Simulation summary

| crystal | space group | method | result |
|---|---|---|---|
| Na2SnTeO6 | R3 | r2SCAN | mass density 4.96 g/cm³; energy relative to competing phases -33 meV atom⁻¹; cohesive energy per atom 4.15 eV per atom |
| MnIr3Ga2 | P4/mmm | r2SCAN | mass density 15.33 g/cm³; energy relative to competing phases 21 meV atom⁻¹; cohesive energy per atom 5.52 eV per atom; total density of states (TDOS) at EF 0.21 per eV per atom |
| NaLu2CuS4 | C2/m | r2SCAN | mass density 5.61 g/cm³; energy relative to competing phases 40 meV atom⁻¹; cohesive energy per atom 4.97 eV per atom |
| LiCrSi2O6 | C2/c | PBE | mass density 3.34 g/cm³; energy relative to competing phases 28 meV atom⁻¹; cohesive energy per atom 5.84 eV per atom |